Fe2NbTi in P4/mmm, No. 123 by DFT (r2SCAN) -> imaginary dielectric function ε2 (interband only) at 0.5 eV 39, imaginary dielectric function ε2 (interband only) at 0.75 eV 28, imaginary dielectric function ε2 (interband only) at 1 eV 28, imaginary dielectric function ε2 (interband only) at 1.25 eV 34, imaginary dielectric function ε2 (interband only) at 1.5 eV 32, imaginary dielectric function ε2 (interband only) at 2 eV 21
Au4BaZn6 in P-6m2, No. 187 by DFT (r2SCAN) -> imaginary dielectric function ε2 (interband only) at 3 eV 5.6, imaginary dielectric function ε2 (interband only) at 5 eV 5.3